| Compound | Space group | Case | Functional | Remark | Result |
|---|---|---|---|---|---|
| LuHI2 | P63/mmc, hexagonal | +1.6% uniaxial strain along [11-20] | PET-MAD-S 1.6+D3(BJ) (machine-learned potential) | - | mean atomic volume 25.1 Å3/atom |
| Cu2CrGeSe4 | I-42m, tetragonal | +3% biaxial strain in the (001) plane, other dimensions held | DFT-PBEsol | - | total magnetic moment per atom 0.49 μB/atom |
| Mo6Al7 | R-3m, rhombohedral | - | PET-OMat-S (machine-learned potential) | without LO-TO splitting | ω_max(Γ) 569 1/cm |
| LuMgF5 | C2/c, monoclinic | - | PET-OMat-S (machine-learned potential) | - | bulk modulus 88 GPa |
| Zr2AuIn3 | R-3m, rhombohedral | - | WC | - | mean atomic volume 20.7 Å3/atom |
| RuAgF6 | R-3, rhombohedral | -2.4% uniaxial strain along [0001] | SCAN | doubtful: the run may have ended in a false, metastable or unconverged electronic or spin state | highest spin moment of any atom 0.373 Bohr magnetons |
| InGeTe4 | Cmc21, orthorhombic | at 1.5 GPa | rev-vdW-DF2 | - | electronic density of states near the Fermi level (within about 0.4 eV) 0.518 states/eV per atom |
| Al4ZrTi2O12 | R-3, rhombohedral | +3% uniaxial strain along [11-20] | PET-OMat-S (machine-learned potential) | - | mean atomic volume 10.1 Å3/atom |
| IFCl2 | P-1, triclinic | - | DFT (LDA) | doubtful | reciprocal of the direction-averaged inverse hole effective mass 6.136 m0 |
| C18H8N4Se2 | C2/m, monoclinic | at 1 GPa | r2SCAN+D3(BJ) | - | mean atomic volume 9.9 Å3/atom |
| Cd2NiC10N4O8H14Cl4 | P-1, triclinic | - | DFT (LDA) | - | E_f -0.79 eV/atom |
| bcc Sb | - | - | DFT-PBEsol | - | electronic density of states near the Fermi level (within about 0.2 eV) 0.602 states/eV per atom; ⟨vF⟩ 14.60 10⁵ m/s |